[r2SCAN+rVV10 shifted to the HSE06 gap] CeNI in P4/nmm: long-wavelength refractive index = 2.73, optical dielectric constant = 7.46, refractive index n (λ = 589 nm) = 3.28, long-wavelength birefringence = 0.225, Δn at 589 nm = 0.412, direct absorption onset at α = 1 μm⁻¹ = 2.24 eV
[DFT-r2SCAN] MoPd2Pt3 in Cmmm: plasma energy = 4.25 eV, Fermi-surface rms average of vF = 3.74 ×10⁵ m/s, interconnect figure of merit ρλ = 11.3 ×10⁻¹⁶ Ω m², lowest Drude plasma frequency = 3.42 eV, maximum plasma frequency = 4.62 eV, ρλ product along the best axis = 9.79 ×10⁻¹⁶ Ω m²